DFT results

RbNaH2O2 (Pm), -3% uniaxial strain along [001] / PBE / energy relative to the unstrained cell: 1.277 meV/atom / uniaxial stress, positive in tension: -0.723 GPa
Co4Al3Si (R3, #146), +0.8% biaxial strain in the (0001) plane / PBE / volume: 12.0 Å³/atom
SiGe (Cm, #8) / PBE / mean distance from the Ge site to its 4 nearest neighbours: 2.449 Å
TiGaP (P-62m, #189) / MACE-MPA-0 (machine-learned potential) / lowest optical phonon at the zone centre (negative if imaginary): 70.47 cm⁻¹